First-principles data

crystal	space group	case	method	remark	result
amorphous SiO2 with 4.1 OH/nm²	-	reaction O-H* + WCl5 → O-WCl4* + HCl at a full inhibitor layer of (dimethylamino)trimethylsilane (bound by SiMe3(NMe2) + H* → SiC3H9* + C2H7N; 2.8 per nm²), less one molecule per cell,, 1.45 nm² supercell, gas pressure 10 Pa	transition-state theory on HSE06-D3(BJ)//r2SCAN+rVV10	not checked against measurements; one patch of a glass that a learned potential made; the slab has a lower form; with estimated vibrations	activation energy from the local Arrhenius slope for gaseous product desorption at 400 °C 0.44 eV; log10 of the rate coefficient for desorption of the gaseous product in s⁻¹ at 400 °C 12.3
Ga2O3 with an amorphous structure	-	O atom (bonded to 3 Ga at 1.82 to 1.95 Å) (the lower in coupling of 2 such), non-defective cell, melt-quench realization 2	HSE06 on r2SCAN geometries	such values missed their lab check; a learned potential made the glass	¹⁷O quadrupole coupling constant (C_Q) 4.54 MHz
conversion of adsorbed CH3 and adsorbed oxygen into adsorbed CH2 and adsorbed OH on Ru(10-11)	-	-	RPBE//rev-vdW-DF2	-	Ea relative to separately adsorbed reactants 1.44 eV
reaction Co(iPr-amd)2* + O* → Co(CH3CH(CH2)NC(CH3)NCH(CH3)CH3)(iPr-amd)* + OH* on Co(0001)	-	iPr-amd: N,N'-diisopropylacetamidinate	rev-vdW-DF2	this method puts whole depositions too far uphill	reaction energy for separately adsorbed reactants and products -0.25 eV
amorphous HfO2 on amorphous InGaZn4O7	-	model's 4 Hf atoms bonded to eight O in the amorphous HfO2 in a stack	PBEsol on HSE06 geometries	atoms' shifts narrowly missed their lab check; one small model of the interface; the frozen core made Hf's shifts 21% too large in test molecules	average initial-state Hf 4f core-level shift relative to the mean binding energy inside the amorphous HfO2 0.01 eV; minimum Hf 4f binding-energy shift in the initial-state approximation, referenced to the mean line inside the amorphous HfO2 layer -0.25 eV; highest Hf 4f core-level BE shift excluding final-state effects, referenced to the mean line inside the amorphous HfO2 0.35 eV
the gas-phase dissociative ionization e⁻ + SnCl4(SMe2) → SnCl4 + Me2S⁺ + 2 e⁻	-	-	PBE0-D3(BJ)//ωB97X-D3(BJ)	not checked against measurements	thermochemical onset at 0 K 9.00 eV
Si(100)-2×1:Cl, with a single Cl on every dimer atom	-	reaction Cl* + SiMe3(NMe2) → NMe2* + SiMe3Cl (SiMe3(NMe2) = (dimethylamino)trimethylsilane), surface cell area 1.18 nm²	rev-vdW-DF2//r2SCAN+rVV10	not checked against measurements	adsorbed-product state energy with respect to the isolated reactants -0.52 eV; reaction energy from the separated reactants to the separated products -0.27 eV; desorption energy E_des of the gas-phase product 0.25 eV
HfO2/SiO2/Si(110)	-	O atom (bonded to 1 Si at 1.60 Å and 1 Hf at 1.95 Å with an angle of 172°; 1.6 Å into the amorphous HfO2 from the SiO2/HfO2 interface nearest the channel's lower face) in a stack	HSE06	one small model of the interface	ground-state IAO charge of O -0.85 e
amorphous Al2O3 with 7.2 OH/nm²	-	reaction [C2H5S]* + MoO2Cl2 → Cl* + [C2H5S]MoO2Cl at a full inhibitor layer of ethanethiol (bound by EtSH + OH* → C2H5S* + H2O; 4.5 per nm²), less one molecule per cell,, surface cell area 1.11 nm²	HSE06-D3(BJ)//r2SCAN+rVV10	not checked against measurements; one patch of a glass that a learned potential made; the slab has a lower form	ETS relative to the separated reactants -0.70 eV; activation barrier from the adsorbed state 0.59 eV; adsorbed-product state energy with respect to the isolated reactants -1.29 eV; reaction energy from the separated reactants to the separated products -0.29 eV
hydroxylated monoclinic HfO2(-111) with 2.3 terminal and 2.3 bridging OH/nm²	-	reaction O-HfI3* + H2O → O-HfI2(OH)* + HI (co-reactant's ligand exchange; following O-H* + HfI4 → O-HfI3* + HI; the grafted Hf is bonded to two O and one OH of the surface), 1.31 nm² supercell	rev-vdW-DF2//r2SCAN+rVV10	not checked against measurements	energy of adsorption before reaction, with negative values for bound states -1.56 eV; reaction energy from separated reactants to separated products 0.13 eV; reaction energy at the most stable site found, from separated reactants to separated products 0.02 eV; reaction energy from separated reactants to adsorbed products, before desorption -0.33 eV; desorption energy E_des (gaseous product) 0.46 eV
isolated F⁰–Co⁰ atom pair	-	energies in the center-of-mass system, collision at zero impact parameter, lowest state found	scalar-relativistic r2SCAN	not checked against measurements	minimum internuclear distance at a collision energy of 300 eV 0.567 Å; minimum internuclear distance at a collision energy of 1000 eV 0.3933 Å; minimum internuclear distance at a collision energy of 3000 eV 0.2486 Å
Si2N2O	#36	C-H pair (C_N–H_i), charge -1, spin 1/2, about C1 symmetry, nucleus: O with 2 Si at 1.60 to 1.64 Å, 2.34 Å from the atom with the most spin	r2SCAN on HSE06 geometries	this charge is never the stable one; in a test radical the isotropic part was over 25% off the all-electron value	isotropic hyperfine parameter a for ¹⁷O -45.6 MHz; ¹⁷O dipolar hyperfine coupling T (A∥ = a_iso + 2T) -8.26 MHz